Relaxed structures from a DFT study of Sn substituting for Co at the coincidence interface of Si-terminated CoSi2(111) with two sheets of graphene

They can include metastable forms and reference structures, such as a clean host or a free molecule. Learned potentials proposed many of the starting structures, and made any amorphous part.

A slab (C84Co35Si72Sn), relaxed in r2SCAN+rVV10 with the first 69 atoms held:
192
Lattice="5.6295 9.7506 0 -11.259 0 0 0 0 30.24" pbc="T T F"
C -9.938 0.454 9.83
C -2.432 0.453 9.834
C -4.844 0.918 9.834
C -1.091 0.918 9.83
C -7.257 1.382 9.833
C -3.504 1.382 9.837
C -9.669 1.847 9.827
C -5.916 1.847 9.832
C -8.33 2.31 9.832
C -0.823 2.311 9.827
C -3.235 2.775 9.834
C 0.517 2.775 9.83
C -5.648 3.239 9.827
C -1.894 3.239 9.832
C -8.061 3.704 9.834
C -4.308 3.704 9.83
C -6.72 4.168 9.83
C 0.786 4.169 9.834
C -1.627 4.632 9.833
C 2.126 4.632 9.837
C -4.04 5.097 9.827
C -0.287 5.098 9.832
C -6.452 5.561 9.827
C -2.7 5.56 9.832
C -5.112 6.025 9.83
C 2.394 6.025 9.834
C -0.019 6.489 9.827
C 3.735 6.489 9.832
C -2.432 6.954 9.834
C 1.321 6.954 9.83
C -4.844 7.419 9.834
C -1.091 7.419 9.83
C -3.504 7.883 9.837
C 4.002 7.883 9.833
C -5.916 8.348 9.832
C 1.59 8.347 9.827
C -0.823 8.812 9.827
C 2.929 8.811 9.832
C -3.236 9.276 9.834
C 0.517 9.275 9.83
C -1.895 9.74 9.832
C 5.611 9.74 9.827
Si -9.134 0.296 13.237
Si -5.378 0.299 13.237
Si -1.629 0.3 13.237
Si -3.504 3.547 13.237
Si 0.252 3.55 13.237
Si -7.258 3.551 13.237
Si -5.378 6.8 13.237
Si -1.629 6.801 13.237
Si 2.125 6.797 13.237
Co -9.133 2.464 13.892
Co -5.382 2.466 13.892
Co -1.626 2.467 13.892
Co -7.255 5.717 13.892
Co -3.503 5.714 13.892
Co 0.248 5.716 13.892
Co -5.382 8.966 13.892
Co -1.626 8.968 13.892
Co 2.126 8.964 13.892
Si -7.257 1.382 14.658
Si -3.504 1.382 14.655
Si 0.249 1.382 14.657
Si -5.38 4.632 14.657
Si -1.627 4.632 14.658
Si 2.126 4.632 14.655
Si -3.504 7.883 14.655
Si 0.249 7.883 14.657
Si 4.002 7.883 14.658
C -6.282 0.339 6.459
C -2.529 0.339 6.459
C -8.694 0.804 6.459
C -4.941 0.803 6.459
C -7.354 1.268 6.459
C 0.152 1.268 6.459
C -9.767 1.732 6.459
C -2.261 1.732 6.459
C -4.673 2.196 6.459
C -0.92 2.196 6.459
C -7.086 2.661 6.459
C -3.333 2.661 6.459
C -5.746 3.125 6.459
C 1.76 3.125 6.459
C -8.158 3.589 6.459
C -0.652 3.589 6.459
C -3.065 4.054 6.459
C 0.688 4.053 6.459
C -5.477 4.518 6.459
C -1.724 4.518 6.459
C -7.89 4.982 6.459
C -4.137 4.982 6.459
C -6.55 5.447 6.459
C 0.956 5.447 6.459
C -1.456 5.911 6.459
C 2.296 5.911 6.459
C -3.869 6.375 6.459
C -0.116 6.375 6.459
C -6.282 6.84 6.459
C -2.529 6.839 6.459
C -4.941 7.304 6.459
C 2.565 7.304 6.459
C 0.152 7.768 6.459
C 3.905 7.768 6.459
C -2.261 8.232 6.459
C 1.492 8.232 6.459
C -4.673 8.697 6.459
C -0.92 8.697 6.459
C -3.333 9.161 6.459
C 4.173 9.161 6.459
C 1.76 9.625 6.459
C 5.513 9.625 6.459
Si -9.14 2.466 16.177
Si -5.382 2.463 16.18
Si -1.624 2.466 16.177
Si -7.262 5.717 16.176
Si -3.501 5.717 16.177
Si 0.247 5.714 16.177
Si -5.382 8.964 16.171
Si -1.629 8.96 16.176
Si 2.125 8.959 16.177
Co -7.263 1.378 16.956
Co -3.499 1.378 16.954
Co 0.248 1.381 16.955
Co -5.381 4.637 16.956
Co -1.623 4.633 16.962
Co 2.12 4.634 16.959
Co -3.505 7.881 16.954
Co 0.247 7.876 16.961
Co 4.001 7.88 16.956
Si -9.137 0.296 17.699
Si -5.381 0.298 17.677
Si -1.627 0.296 17.699
Si -7.258 3.548 17.678
Si -3.504 3.547 17.68
Si 0.249 3.545 17.705
Si -5.381 6.8 17.7
Si -1.631 6.799 17.705
Si 2.126 6.799 17.706
Si 0.239 1.375 19.239
Si -3.51 7.87 19.238
Si 3.99 7.87 19.239
Si -7.28 1.364 19.257
Si -3.499 1.364 19.255
Si -5.39 4.637 19.257
Si -1.632 4.625 19.259
Si 2.111 4.625 19.257
Si 0.24 7.865 19.258
Co -9.16 0.279 20.009
Co -5.39 0.285 19.971
Co -1.621 0.279 20.01
Co -7.269 3.54 19.973
Co -3.512 3.539 19.975
Co 0.239 3.535 20.024
Co -5.389 6.806 20.012
Co -1.64 6.789 20.024
Co 2.118 6.789 20.025
Si -9.131 2.459 20.746
Si -5.39 2.454 20.732
Si -1.649 2.458 20.747
Si -7.264 5.692 20.747
Si -3.516 5.692 20.748
Si -1.627 8.964 20.745
Si 2.106 8.963 20.746
Si 0.239 5.704 20.771
Si -5.39 8.955 20.789
Si -9.176 0.267 22.283
Si -5.389 0.272 22.275
Si -1.603 0.267 22.283
Si -7.277 3.544 22.275
Si -3.501 3.543 22.277
Si 0.24 3.554 22.321
Si -5.39 6.824 22.285
Si -1.622 6.778 22.322
Si 2.103 6.778 22.323
Co -9.154 2.412 23.031
Co -1.625 2.411 23.032
Co -5.39 2.452 23.01
Co -7.237 5.732 23.033
Co -3.543 5.733 23.034
Co -1.677 8.964 23.03
Co 2.157 8.964 23.031
Co 0.24 5.703 23.056
Si -7.231 1.391 23.652
Si -3.55 1.392 23.652
Si 0.241 1.389 23.729
Si -5.39 4.576 23.653
Si -1.669 4.601 23.677
Si 2.147 4.6 23.676
Si -3.498 7.863 23.727
Si 0.239 7.907 23.674
Si 3.979 7.862 23.726
Sn -5.389 8.953 25.291

A slab (C84Co35Si72Sn), relaxed in r2SCAN+rVV10 with the first 69 atoms held:
192
Lattice="5.6295 9.7506 0 -11.259 0 0 0 0 30.24" pbc="T T F"
C -9.938 0.454 9.83
C -2.432 0.453 9.834
C -4.844 0.918 9.834
C -1.091 0.918 9.83
C -7.257 1.382 9.833
C -3.504 1.382 9.837
C -9.669 1.847 9.827
C -5.916 1.847 9.832
C -8.33 2.31 9.832
C -0.823 2.311 9.827
C -3.235 2.775 9.834
C 0.517 2.775 9.83
C -5.648 3.239 9.827
C -1.894 3.239 9.832
C -8.061 3.704 9.834
C -4.308 3.704 9.83
C -6.72 4.168 9.83
C 0.786 4.169 9.834
C -1.627 4.632 9.833
C 2.126 4.632 9.837
C -4.04 5.097 9.827
C -0.287 5.098 9.832
C -6.452 5.561 9.827
C -2.7 5.56 9.832
C -5.112 6.025 9.83
C 2.394 6.025 9.834
C -0.019 6.489 9.827
C 3.735 6.489 9.832
C -2.432 6.954 9.834
C 1.321 6.954 9.83
C -4.844 7.419 9.834
C -1.091 7.419 9.83
C -3.504 7.883 9.837
C 4.002 7.883 9.833
C -5.916 8.348 9.832
C 1.59 8.347 9.827
C -0.823 8.812 9.827
C 2.929 8.811 9.832
C -3.236 9.276 9.834
C 0.517 9.275 9.83
C -1.895 9.74 9.832
C 5.611 9.74 9.827
Si -9.134 0.296 13.237
Si -5.378 0.299 13.237
Si -1.629 0.3 13.237
Si -3.504 3.547 13.237
Si 0.252 3.55 13.237
Si -7.258 3.551 13.237
Si -5.378 6.8 13.237
Si -1.629 6.801 13.237
Si 2.125 6.797 13.237
Co -9.133 2.464 13.892
Co -5.382 2.466 13.892
Co -1.626 2.467 13.892
Co -7.255 5.717 13.892
Co -3.503 5.714 13.892
Co 0.248 5.716 13.892
Co -5.382 8.966 13.892
Co -1.626 8.968 13.892
Co 2.126 8.964 13.892
Si -7.257 1.382 14.658
Si -3.504 1.382 14.655
Si 0.249 1.382 14.657
Si -5.38 4.632 14.657
Si -1.627 4.632 14.658
Si 2.126 4.632 14.655
Si -3.504 7.883 14.655
Si 0.249 7.883 14.657
Si 4.002 7.883 14.658
C -6.172 0.395 6.459
C -2.419 0.395 6.459
C -8.585 0.859 6.459
C -4.832 0.859 6.459
C -7.244 1.323 6.459
C 0.262 1.323 6.459
C -9.657 1.788 6.459
C -2.151 1.788 6.459
C -4.563 2.252 6.459
C -0.811 2.252 6.459
C -6.976 2.717 6.459
C -3.223 2.716 6.459
C -9.389 3.181 6.459
C -5.636 3.181 6.459
C -8.048 3.645 6.459
C -0.542 3.645 6.459
C -2.955 4.109 6.459
C 0.798 4.109 6.459
C -5.368 4.574 6.459
C -1.615 4.574 6.459
C -7.78 5.038 6.459
C -4.027 5.038 6.459
C -6.44 5.502 6.459
C 1.066 5.502 6.459
C -1.346 5.967 6.459
C 2.406 5.967 6.459
C -3.759 6.431 6.459
C -0.006 6.431 6.459
C -6.172 6.895 6.459
C -2.419 6.895 6.459
C -4.832 7.359 6.459
C 2.675 7.36 6.459
C 0.262 7.824 6.459
C 4.015 7.824 6.459
C -2.151 8.288 6.459
C 1.602 8.288 6.459
C -4.563 8.753 6.459
C -0.811 8.752 6.459
C -3.223 9.217 6.459
C 4.283 9.217 6.459
C -5.636 9.681 6.459
C 1.87 9.681 6.459
Si -9.135 2.465 16.175
Si -5.382 2.47 16.185
Si -1.627 2.464 16.175
Si -7.253 5.718 16.181
Si -3.509 5.717 16.182
Si 0.248 5.714 16.174
Si -5.382 8.964 16.174
Si -1.631 8.965 16.18
Si 2.127 8.965 16.18
Co 0.249 1.379 16.939
Co -1.632 4.632 16.95
Co 2.13 4.633 16.948
Co -7.265 1.382 16.961
Co -3.498 1.382 16.958
Co -5.381 4.637 16.977
Co -3.506 7.883 16.956
Co 0.248 7.879 16.953
Co 4.002 7.883 16.957
Si -9.14 0.299 17.719
Si -5.381 0.301 17.681
Si -1.624 0.3 17.719
Si -7.26 3.549 17.72
Si -3.502 3.549 17.72
Si 0.25 3.545 17.68
Si -5.382 6.803 17.726
Si -1.631 6.798 17.7
Si 2.127 6.798 17.7
Si 0.242 1.38 19.213
Si -1.637 4.63 19.241
Si 2.122 4.63 19.239
Si -3.506 7.878 19.244
Si 0.242 7.874 19.249
Si 3.99 7.878 19.245
Si -7.282 1.381 19.259
Si -3.493 1.381 19.258
Si -5.387 4.635 19.286
Co -9.163 0.29 20.032
Co -5.387 0.302 19.977
Co -1.612 0.29 20.032
Co -7.28 3.544 20.035
Co -3.494 3.543 20.035
Co 0.243 3.543 19.962
Co -5.387 6.821 20.045
Co -1.637 6.788 20.01
Co 2.12 6.789 20.011
Si -1.617 8.961 20.745
Si 2.1 8.961 20.746
Si -9.145 2.461 20.793
Si -5.387 2.461 20.761
Si -1.628 2.461 20.793
Si -7.266 5.703 20.794
Si -3.509 5.703 20.794
Si 0.242 5.713 20.771
Si -5.387 8.973 20.782
Si 0.243 3.553 22.151
Si -9.09 0.307 22.282
Si -5.387 0.291 22.283
Si -1.686 0.307 22.281
Si -7.305 3.531 22.331
Si -3.47 3.531 22.331
Si -5.389 6.817 22.303
Si -1.61 6.788 22.296
Si 2.094 6.788 22.297
Co -5.388 2.467 23.042
Co -1.633 8.962 23.031
Co 2.117 8.963 23.031
Co -9.253 2.437 23.145
Co -1.522 2.437 23.145
Co 0.241 5.65 23.091
Co -7.22 5.756 23.107
Co -3.557 5.757 23.107
Si -7.246 1.383 23.697
Si -3.529 1.384 23.697
Si -5.388 4.586 23.697
Si -1.717 4.678 23.731
Si 2.199 4.677 23.73
Si -3.415 7.882 23.747
Si 0.241 7.882 23.684
Si 3.899 7.881 23.745
Sn 0.243 0.508 24.222
Si 0.241 3.485 24.591
